Calculated properties

HfO2 (Pca2_1, orthorhombic), La-Si pair (La_Hf–Si_Hf), charge 0, spin 1/2, about C1 symmetry, nucleus: O with 3 Hf at 2.06 to 2.12 Å, 2.56 Å from the atom with the most spin
functional: r²SCAN on HSE06 geometries
remark: a lower, rearranged state exists; the electron may be partly the host's own
quadrupole coupling eQVzz/h of ¹⁷O: 1.39 MHz
net spin on the atom (in its Voronoi cell): 0.061 electrons

hexagonal La2O3, N-Sr pair (N_O–Sr_La), charge +3, spin 1/2, on the O site with 4 La at a mean 2.39 Å, about C1 symmetry, nucleus: O with 6 La at 2.60 to 2.80 Å, 3.23 Å from the atom with the most spin
functional: PBEsol on HSE06 geometries
remark: the sign means little, as η is near 1
quadrupole coupling eQVzz/h of ¹⁷O: 0.67 MHz

monoclinic ZrO2, N-N pair (N_O–N_O), charge -1, spin 1/2, on the O site with 4 Zr at a mean 2.21 Å and the O site with 4 Zr at a mean 2.21 Å, about Ci symmetry, nucleus: O with 4 Zr at 2.15 to 2.30 Å, 2.79 Å from the atom with the most spin, mean of 2 alike
functional: HSE
remark: this charge is never the stable one; the sign means little, as η is near 1
quadrupole coupling eQVzz/h of ¹⁷O: 0.66 MHz
field-gradient asymmetry η: 0.97

MgO, Li-Li pair (Li_Mg–Li_Mg), charge -1, spin 1/2, about C2v symmetry, nucleus: O with 6 Mg at 2.10 to 2.17 Å, 2.78 Å from the atom with the most spin
functional: r²SCAN on HSE06 geometries
remark: HSE06, which gave the structure, may spread the hole too far
quadrupole coupling eQVzz/h of ¹⁷O: -2.11 MHz
net spin on the atom (in its Voronoi cell): 0.110 electrons

α-quartz SiO2 (P3221), Ga on Si's site next to Ge on Si's site, charge +1, spin 1, about C1 symmetry, nucleus: O with 1 Si at 1.70 Å and 1 Ga at 1.90 Å, 2.84 Å from the atom with the most spin
functional: r²SCAN on HSE06 geometries
quadrupole coupling eQVzz/h of ¹⁷O: -8.37 MHz
net spin on the atom (in its Voronoi cell): 0.617 electrons

HfZrO4 (Pc, monoclinic), Rh substituting for Hf (Rh_Hf), polar orthorhombic phase, Hf and Zr in alternate (001) planes, charge +1, spin 1, about C1 symmetry, nucleus: O with 1 Rh at 1.95 Å, 1 Hf at 2.07 Å and 1 Zr at 2.22 Å, 1.95 Å from the atom with the most spin
functional: r²SCAN on HSE06 geometries
quadrupole coupling eQVzz/h of ¹⁷O: -6.12 MHz
net spin on the atom (in its Voronoi cell): 0.065 electrons

tetragonal SrTiO3 (I4/mcm, tetragonal), Na-Na pair (Na_Sr–Na_Sr), charge -1, spin 1/2, about C1 symmetry, nucleus: O with 2 Ti at 1.90 to 1.98 Å and 2 Sr at 2.69 to 2.73 Å, 2.72 Å from the atom with the most spin, mean of 2 alike
functional: DD-PBE0 on HSE06 geometries
remark: this charge is never the stable one; some of the distortion may be the host's own; the sign means little, as η is near 1
quadrupole coupling eQVzz/h of ¹⁷O: -1.28 MHz

cubic Y2O3 (Ia-3), Al on Y's site next to a vacancy of O, charge +1, spin 1/2, on the Y site with 6 O at a mean 2.28 Å, about C1 symmetry, nucleus: O with 1 Al at 1.88 Å and 3 Y at 2.39 to 2.55 Å, 4.38 Å from the atom with the most spin
functional: r²SCAN on HSE06 geometries
quadrupole coupling eQVzz/h of ¹⁷O: -2.62 MHz
net spin on the atom (in its Voronoi cell): 0.027 electrons